With DFT-r2SCAN, we obtain for an In atom (bonded to 5 O; 2.98 Å from the defect) at interstitial H (charge +1; as a hydroxyl; nearest metals Zn at 2.5 Å, In at 2.6 Å, Zn at 2.6 Å, In at 2.8 Å and In at 3.0 Å) in amorphous InGaZnO4 with a low mass density of 4.75 g cm⁻³ (remark: such values missed their lab check, which had only other elements; a learned potential made the glass) a ¹¹⁵In nuclear quadrupole coupling constant (C_Q) of -114 MHz and an EFG tensor asymmetry of 0.70.